First-principles data

Within DFT (r2SCAN), Zr3Ca4O10 (I4/mmm, tetragonal) (pressurized to 6 GPa) is found to have a harmonic mean of the directional hole effective masses of 1.373 mₑ.

Within DFT (PBEsol), MgAgCl3 (P21/m) (remark: doubtful) is found to have a harmonic mean of the directional hole effective masses of 1.869 mₑ.

Ag3POS3 (Cm, monoclinic) was studied in optB88-vdW, where its harmonic mean of the directional hole effective masses equals 0.716 mₑ.

Within vdW-DF2, TiCaCl5 (C2/c, monoclinic) (remark: doubtful) is found to have a harmonic mean of the directional hole effective masses of 3.712 mₑ.